Q: What does r2SCAN+rVV10 with independent particles and r2SCAN+rVV10's gap give for BiMg2CsH2 (space group P-3m1, no. 164)?
A: The ε∞ (IPA) is 6.14 and the polarization anisotropy of the absorption onset is 0.58 eV.

Q: What does optB86b-vdW give for InYTe3 (space group R3m, no. 160)?
A: The E_f is -0.83 eV/atom.

Q: What does r2SCAN meta-GGA give for NiLi2P2 (space group I-4m2, no. 119)?
A: The frequency of the highest optical mode at q = 0 neglecting LO–TO splitting is 538 cm^-1, the lowest optical phonon frequency is 184 cm^-1 and the phonon ω_rms is 316 cm^-1.

Task: estimate the r2SCAN+rVV10 with independent particles and HSE06's gap, where absorption reaches 1 per μm result for antimony telluroiodide (SbTeI) (space group Pnma, no. 62) (remark: by direct transitions alone, 0.26 eV above the indirect gap).
Answer: absorption onset (α = 1 μm⁻¹) 1.74 eV

Q: What does r2SCAN+rVV10 give for Ti2O5C2N2 (space group P-1, no. 2)?
A: The magnetization M is 0.00 μB per atom.

Q: What does r2SCAN meta-GGA give for Ti3La2O9 (space group P-3c1, no. 165)?
A: The E_f is -3.53 eV/atom.

Task: estimate the an independent-particle absorption spectrum (r2SCAN, shifted to HSE06's gap) result for Na3Cu3As2 (space group R-3m).
Answer: ε∞ (IPA) 11.36, polarization anisotropy of the absorption onset 0.48 eV and calculated optical absorption edge minus bandgap 0.28 eV

Q: What does r2SCAN meta-GGA give for BiFrF6 (space group R-3, no. 148)?
A: The cell volume per atom is 19.6 Å^3/atom.

Task: estimate the r2SCAN meta-GGA result for Sn5Te4 (space group P-3m1, no. 164).
Answer: E_f -0.13 eV/atom

Task: estimate the r2SCAN+D4 result for MoW2Te2Se4 (space group Amm2, no. 38).
Answer: electron effective mass m* 0.76 m_0

Task: estimate the r2SCAN meta-GGA result for Rh2MoB2 (space group P3_1, no. 144).
Answer: Fermi velocity (RMS average) 1.35 10⁵ m/s

Q: What does r2SCAN meta-GGA give for B2 MgSc (remark: the magnetic order is undecided)?
A: The site magnetic moment (max.) is 0.19 Bohr magnetons, the saturation magnetisation μ_0M_s is 0.00 T, the magnitude of the spin polarisation P at the Fermi energy is 0.0 % and the energy gain of the FM state over the most stable alternative spin configuration is -1 meV per magnetic atom.